Simulation summary

[EAM (force field)] intermetallic CoNi2Fe3 in C2/m: bulk modulus B = 140 GPa